Computed values

- SrPdCu [Pnma]: r2SCAN bulk modulus 61 GPa
- NdNiO2 [P4/mmm]: r2SCAN bulk modulus 169 GPa
- Na3Cd2Cl7 [Cmc21]: r2SCAN bulk modulus 29 GPa
- NaInSn2 [P212121, no. 19]: r2SCAN bulk modulus 35 GPa
- Mg3Si9B36C [R3m, no. 160]: r2SCAN bulk modulus 168 GPa
- NaCa3Si2N5 [C2/c]: r2SCAN bulk modulus 109 GPa
- DyTl7 [Fm-3m, no. 225]: r2SCAN bulk modulus 43 GPa
- Sr2Pt2Cd [Immm, no. 71]: r²SCAN+rVV10 bulk modulus 73 GPa
- Pd7Tl [Fm-3m, no. 225]: r2SCAN bulk modulus 167 GPa
- AuTe2I [Pmma, no. 51]: r²SCAN+rVV10 bulk modulus 39 GPa
- In3S2 [R-3m]: r²SCAN+rVV10 bulk modulus 47 GPa
- AlMoO3 [P21/m, no. 11]: r2SCAN bulk modulus 145 GPa